•Ge≡Ge3 defect near the GeO2/Ge(001) interface, 1.5 Å from interface 2 on the Ge side by HISS (remark: one site in one model; one charge is only metastable; the same calculation in HSE06 failed its lab check on Si and SiC) => transition level above valence band of Ge (+1/0) -0.43 eV
•Ge≡Ge3 defect near the HfO2/Ge(001) interface, 0.4 Å deep in Ge, interface 1, top HfO2/Ge(001) interface by TASK (remark: one site in one model; one charge is only metastable; a nearby site is lower; a lower state of another sort isn't counted; the same calculation in HSE06 failed its lab check on Si and SiC) => transition level above valence band of Ge (+1/0) -0.35 eV
oxygen vacancy near the interface of germanium (001) with Al2O3, 1.4 Å into the amorphous Al2O3 film, measured from interface 1 (top (001) surface of Ge in contact with Al2O3), mixed-coordination site (1 Al, 1 Ge) by HSE06 hybrid DFT (remark: one site in one model; one charge is only metastable; includes a wider rearrangement of the stack; the carrier is trapped on other atoms nearby; this method missed its lab check) => transition level above valence band of Ge (+1/0) -0.30 eV, transition level below conduction band of Ge (+1/0) 0.97 eV, transition level above valence band of amorphous Al2O3 (+1/0) 1.97 eV, transition level below conduction band of amorphous Al2O3 (+1/0) 3.46 eV
interstitial H near the interface of pseudomorphic Ge on Si(001), 2.7 Å into the Si from interface 1, bonded to 1 Ge + 1 Si at charge +1, bonded to 1 Si at charge -1 by HSE06 hybrid DFT (remark: one site in one model; a metastable level; its depth differs with its charge; this method missed its lab check) => transition level above valence band of Ge (+1/0) 0.04 eV, transition level below conduction band of Ge (+1/0) 0.40 eV, transition level above valence band of Si (+1/0) 1.01 eV, transition level below conduction band of Si (+1/0) 0.12 eV